At the CHGNet 0.3.0+D3(BJ) (machine-learned potential) level, K10N3I in P-6m2 (+1.2% uniaxial strain along [0001]) shows a volume of 35.3 Å³/atom. At the DFT (PBEsol) level, Zr4VC5 in R-3m (+1.5% equibiaxial strain in (0001)) shows a lattice constant a of 3.286 Å, a lattice constant c of 39.01 Å, a density of 6.499 g/cm³, a mean distance to the nearest neighbour of 2.287 Å, a shortest distance from V to its first shell of neighbours of 2.196 Å and a longest distance from V to its first shell of neighbours of 2.196 Å.